First-principles data

slab model of the orthorhombic Pca21 Hf0.5Zr0.5O2 (111) surface (free-standing, 2 cation layers), P along c, Hf and Zr ordered on alternate planes, 1×2 in-plane supercell, transfer of 1 O²⁻ per 91 Å² from the negative side to the positive side; PBEsol on r2SCAN+rVV10 geometries (remark: not checked against measurements); bulk energy of the parent phase with respect to monoclinic P21/c bulk: 55.2 meV per cation
isolated slab with 6 metal-atom layers built from bulk P42/nmc HfO2 in the (110) orientation, indexing cell 3.6 Å × 3.6 Å × 5.2 Å, NH3 uptake of 1 per 26 Å² per side; PBEsol on r2SCAN+rVV10 geometries (remark: not checked against measurements); bulk energy of the parent phase with respect to monoclinic P21/c bulk: 134.8 meV per cation
a free-standing (011) film of 8 cation layers cut from polar orthorhombic (Pca21) ZrO2, polar axis c, with 1 NH3 taken up on each face per 38 Å² cell; PBEsol on r2SCAN+rVV10 geometries (remark: not checked against measurements); bulk energy of the parent phase with respect to monoclinic P21/c bulk: 52.3 meV per cation